DFT results

Calculations on the neutral O self-interstitial in YAgPd₆O₈ (Pm3̄, cubic) (32-atom supercell, elemental reference states) with MACE-MPA-0+D3(BJ) (machine-learned potential) yield a formation energy of 1.85 eV.

With DFT-LDA, we obtain for Sr2MgAu3Al4 (P-4m2) a density of states within about 0.4 eV of the Fermi level of 0.505 states/eV per atom.

With HSE, we obtain for the (10-11) surface of Au3Sb2 (P-3m1) (9.5 Å film) a calculated band gap of 0.00 eV.

Calculations on the (110) surface plane of CsAuC₂ (P4/mmm, tetragonal) (16.7 Å thin film) with GGA-PBEsol yield an ionization potential of 4.54 eV.

With HSE, we obtain for the (100) surface plane of Ba₂PtPd (P2₁/m, monoclinic) (11.4 Å thin film) a calculated band gap of 0.00 eV.

With PET-MAD-S 1.6 (machine-learned potential), we obtain for an As atom occupying a Ge lattice site (site 2 of 2) in Mo₁₂PtGe₃ (Pmmm, orthorhombic) (substitution level 1/6) a substitution energy of 0.20 eV.

With HSE, we obtain for F substituting for O (site 1 of 4) in K2PbO2 (P-1) (1 in 16) a calculated widest gap near the Fermi level of 1.401 eV, a calculated gap between filled and empty levels of 1.179 eV and a net spin moment of the cell of 1 μB.

With TPSS, we obtain for Cs₄PdPtTe₄ (C2/m, monoclinic) a formation energy of -0.82 eV/atom.

With MS-PBEl, we obtain for Pd substituting for Co in B2 CoGa (Pm-3m) (1 in 16) (remark: doubtful: it includes the strain energy of another functional's geometry) a substitution energy of -0.68 eV.

Calculations on a neutral vacant Hg site in CdHgZn₂S₄ (I4̄, tetragonal) (32-atom host supercell) with AK13 (remark: doubtful: the moment doesn't fit the electron count, so bands are partly filled on this k-mesh) yield a net spin moment of the cell of 1.777 μB and a largest spin moment on one atom of 0.257 μB.

With GGA-PBEsol, we obtain for CuAg₃Al₃ (R3, rhombohedral) a transverse speed of sound in a polycrystal of 2.126 km/s and an elastic Debye temperature of 287.2 K.

Calculations on an Ag atom occupying a Pt lattice site in LaPtPdGa₂ (Cmme, orthorhombic) (substitution level 1/6) with GGA-PBEsol yield a density of states within about 0.4 eV of the Fermi level of 0.624 states/eV per atom.

Calculations on the (112̄0) surface plane of Hf₂ZnC (R3̄m, rhombohedral) (8.1 Å thin film) with DFT-LDA (remark: doubtful: it includes the strain energy of another functional's geometry) yield a surface energy of 2.77 J/m2.

With GGA-PBEsol, we obtain for the (0001) surface of TiZn3 (P63/mmc) (10.7 Å film) a surface energy of 1.63 J/m2.

Calculations on a neutral vacant Y site (site 3 of 3) in Y₅S₇ (C2/m, monoclinic) (supercell of 36 atoms, under sulfur-rich conditions) with r²SCAN yield a formation energy of -2.12 eV.

Calculations on the (101) surface plane of Nb₄VGa₃ (I4/mcm, tetragonal) (11.1 Å thin film) with MACE-MPA-0 (machine-learned potential) yield a surface energy of 1.88 J/m2.

With LAK, we obtain for a neutral Li interstitial in CaMg6ZnO8 (P4/mmm) (32-atom cell) (remark: doubtful) a net spin moment of the cell of 0.111 μB and a largest spin moment on one atom of 0.042 μB.

Calculations on an O atom occupying a P lattice site in LaNiP (P6₃/mmc, hexagonal) (substitution level 1/12) with r²SCAN yield a density of states within about 0.4 eV of the Fermi level of 0.473 states/eV per atom.

With HSE, we obtain for Si substituting for As (next to 4 Al) in Al2BP2As (P3m1) (1 in 8) a calculated widest gap near the Fermi level of 0.607 eV and a calculated gap between filled and empty levels of 0.000 eV.

Calculations on Cd₃Hg₃SeTe₅ (Cm, monoclinic) with Stillinger-Weber (force field) yield a shear modulus (Hill average) of 17.83 GPa, a Young's modulus (Hill average) of 47.11 GPa and a Poisson's ratio (Hill average) of 0.321.

Calculations on WPt₅ (R32, rhombohedral) with EAM (force field) yield a bulk modulus of 229 GPa.

Calculations on NdIrSi3 (I4mm) with HSE yield a density of states within about 0.2 eV of the Fermi level of 0.229 states/eV per atom, a spin polarisation near the Fermi level of -2.34 % and a largest spin moment on one atom of 3.027 μB.

With PET-OMat-S (machine-learned potential), we obtain for In₂Pd₄SnSbBi₂ (Cm, monoclinic) a transverse speed of sound in a polycrystal of 1.517 km/s and an elastic Debye temperature of 178.7 K.

Calculations on a neutral Ge-on-Sb antisite in Sr₅Ge₂Sb (Fmmm, orthorhombic) (32-atom supercell, elemental reference states) with HSE (remark: doubtful: it includes the strain energy of another functional's geometry) yield a formation energy of 1.44 eV.

With DFT-LDA, we obtain for Ni2ZnAl2 (P-3m1) (remark: doubtful: it includes the strain energy of another functional's geometry) a formation energy of -0.46 eV/atom.

Calculations on a neutral Rh-on-S antisite in PdRh₂S₄ (I4₁/amd, tetragonal) (28-atom supercell, elemental reference states) with r2SCAN+rVV10 yield a formation energy of 3.49 eV.

With GGA-PBEsol, we obtain for BaScP (P4/nmm, tetragonal) a formation energy of -0.99 eV/atom.

With r²SCAN, we obtain for TiNi5 (Cmmm) a density of states within about 0.4 eV of the Fermi level of 1.049 states/eV per atom, a shear modulus (Hill average) of 89.30 GPa, a Young's modulus (Hill average) of 235.6 GPa, a Poisson's ratio (Hill average) of 0.319, a longitudinal speed of sound in a polycrystal of 6.273 km/s and a transverse speed of sound in a polycrystal of 3.235 km/s.

With GGA-PBEsol, we obtain for LiAgHgSnS₃Te (P1, triclinic) a bulk modulus of 42 GPa.

Calculations on the (110) surface plane of VMnAl₂ (F4̄3m, cubic) (12.4 Å thin film) with HSE (remark: doubtful) yield a largest spin moment on one atom of 3.811 μB.

With r²SCAN, we obtain for a neutral Te-on-As antisite in Pd₇ZnAs₂Te₂ (I4/mmm, tetragonal) (24-atom host supercell) a mean outward shift of the defect site's first shell of neighbours of 0.108 Å and a largest shift of a host atom of 0.291 Å.

With optB88-vdW, we obtain for the (010) surface plane of PdAg₄Sn (C2/m, monoclinic) (6.4 Å thin film) (remark: doubtful: it includes the strain energy of another functional's geometry) a surface energy of 0.90 J/m2.